Computed values

Crystal, Space group, Functional, Largest atomic moment [μB], Magnetisation [T], Size of the spin polarisation at Fermi level [%], Lead of parallel spins over the best other order [meV per magnetic atom]
CuMg3O4, No. 221, r2SCAN meta-GGA, 0.39, 0.00, 0.0, -7.9
Ca3B2N3, No. 65, r2SCAN meta-GGA, 0.27, 0.00, 0.0, -10
Nb2FeC, P63/mmc, r2SCAN meta-GGA, 2.73, 0.44, 10, 12
β-uranium disilicide, -, r2SCAN meta-GGA, 2.08, 0.00, 0.0, -63